First-principles data

According to r²SCAN, Ba2 Pb1 Sr1 Te4 (P2/m, monoclinic) has a transverse speed of sound in a polycrystal of 1.875 km/s and an elastic Debye temperature of 181.3 K. According to rVV10, Cd1 Ge1 Te1 (P3m1, trigonal) has a bulk modulus of 27 GPa. At the HSE level, AgPtCuAl5 (P4mm) (-0.75% uniaxial strain along [001]) shows a computed band gap of 0.00 eV. At the r²SCAN+rVV10 level, Cr1 Mo1 W2 (P4/mmm, tetragonal) shows a computed band gap of 0.00 eV. According to r²SCAN, C2 N2 Ta1 W3 (Cm, monoclinic) (-1.6% uniaxial strain along [001]) has a longest distance from C to its first shell of neighbours of 2.216 Å and a mean transverse strain of 0.389 %. According to DFT-LDA, C4H12Br2CuN20 (P4nc, tetragonal) (on the lattice of C4H12Cl2CuN20) has a largest spin moment on one atom of 0.578 μB. According to optB88-vdW, Ag3 Se4 Zr1 (Pc, monoclinic) (remark: doubtful: it includes the strain energy of another functional's geometry) has an energy relative to the Fmm2 order of 20.89 meV/atom. According to r²SCAN, Sr2UNiO6 (Fm-3m) (remark: doubtful) has a Poisson's ratio (Hill average) of 0.321, a longitudinal speed of sound in a polycrystal of 5.481 km/s, a transverse speed of sound in a polycrystal of 2.812 km/s and an elastic Debye temperature of 392.5 K. According to HSE, Na2CaMnP2O8 (P-3m1) has a net moment of 0.36 μB/atom. According to DSH, AsS (C2/c) has a computed smallest direct gap of 3.212 eV. At the GGA-PBEsol level, Cu1 Fe1 Na1 Se1 Te1 (P3m1, trigonal) shows a volume of 21.0 Å³/atom. According to rVV10, B4 C1 Cl6 O1 (R3m, rhombohedral) (remark: doubtful: the result may have an error that comes from the set-up or the analysis) has a mean electron mass of 2.14 m_e. According to r²SCAN, LaNiO2 (P4/mmm) (at 10 GPa) has a computed band gap of 0.00 eV. According to mBEEF, Ge1 K2 Pb1 Se4 Sn1 (Cm, monoclinic) has an onset of strong absorption (10 per μm) of 1.651 eV, a reflectance at 589 nm of 29.93 %, a refractive index at 589 nm of 3.252, an extinction coefficient at 589 nm of 0.698, a refractive index at 193 nm of 1.013 and an extinction coefficient at 193 nm of 1.648. At the MACE-MPA-0 (machine-learned potential) level, Cr1 Mn8 W3 (P3m1, trigonal) shows an elastic constant C44 of 88.44 GPa, a Poisson's ratio (Hill average) of 0.313, a longitudinal speed of sound in a polycrystal of 5.360 km/s, a transverse speed of sound in a polycrystal of 2.795 km/s and an elastic Debye temperature of 402.6 K. According to GGA-PBEsol, Cu1 Mg2 Zr1 (I4/mmm, tetragonal) has an energy of formation of -0.07 eV/atom. According to SCAN, SnPtS2Te2 (P2/m) (+2.4% biaxial strain in the (001) plane, other dimensions held) has a density of states within about 0.2 eV of the Fermi level of 0.111 states/eV per atom. At the PET-OMat-S (machine-learned potential) level, Al4 Ba2 Cu1 Ir1 (Amm2, orthorhombic) (+2.4% biaxial strain in the (100) plane) shows a volume of 24.8 Å³/atom. At the GGA-PBEsol level, Au2 Cu1 Sn1 (R3m, rhombohedral) shows a computed band gap of 0.00 eV. According to MACE-MPA-0 (machine-learned potential), MnIrCoSn (F-43m) has a longitudinal speed of sound in a polycrystal of 4.564 km/s, a transverse speed of sound in a polycrystal of 1.940 km/s and an elastic Debye temperature of 265.9 K. At the HSE level, Al4 In2 P3 Sb3 (P3m1, trigonal) (-1% biaxial strain in the (0001) plane) shows a computed smallest direct gap of 0.289 eV. At the GGA-PBEsol level, Co1 Ga1 Ni2 O6 (R3, rhombohedral) (+3% biaxial strain in the (0001) plane) shows a volume of 9.2 Å³/atom. At the TASK level, Ba2LuBiO6 (P4/mmm) (P4/mmm order with 33% unlike pairs) shows a computed band gap of 0.00 eV. According to HSE, Co1 Ir1 Si2 V2 (P-4m2, tetragonal) has a computed band gap of 1.23 eV. According to r²SCAN, Cd3 Mg1 Se6 Zn2 (Cm, monoclinic) (-0.5% biaxial strain in the (001) plane) has a volume of 26.2 Å³/atom. At the GGA-PBEsol level, InGa3Al2N6 (C222) (-1% biaxial strain in the (001) plane) shows an energy relative to the unstrained cell of 1.780 meV/atom and a mean in-plane stress, positive in tension of -2.465 GPa. At the SevenNet-0 (machine-learned potential) level, ordered Mg0.25Hg0.75S (R3m, rhombohedral) shows an energy of formation of -0.44 eV/atom. At the HSE06+D3 level, ZrPt2Se6 (C2/m) (-2.4% biaxial strain in the (001) plane) shows a lattice constant a of 13.72 Å, a lattice constant b of 3.631 Å, a lattice constant c of 8.439 Å, a density of 7.851 g/cm³, a mean distance to the nearest neighbour of 2.521 Å and a shortest distance from Pt to its first shell of neighbours of 2.468 Å. According to PET-MAD-S 1.6 (machine-learned potential), Mo6 Pb1 Sn1 (P4/mmm, tetragonal) has an elastic constant C44 of 81.42 GPa, a Poisson's ratio (Hill average) of 0.357, a longitudinal speed of sound in a polycrystal of 5.066 km/s, a transverse speed of sound in a polycrystal of 2.390 km/s and an elastic Debye temperature of 311.8 K. According to GGA-PBEsol, WPtNi2Al4 (R3m) (+2.25% uniaxial strain along [11-20]) has a density of states within about 0.2 eV of the Fermi level of 0.563 states/eV per atom, an energy relative to the unstrained cell of 3.334 meV/atom and a uniaxial stress, positive in tension of 3.629 GPa. At the r²SCAN level, Al1 Cd1 Pd2 Sr1 (I-4m2, tetragonal) (on the lattice of SrPd2GaAl) shows an elastic constant C33 of 148.2 GPa, an elastic constant C44 of 27.84 GPa, a Poisson's ratio (Hill average) of 0.400, a longitudinal speed of sound in a polycrystal of 4.271 km/s, a transverse speed of sound in a polycrystal of 1.742 km/s and an elastic Debye temperature of 215.7 K. At the PET-OMAD-S (machine-learned potential) level, AgCuZnSiSe4 (I-4) shows a bulk modulus of 66 GPa.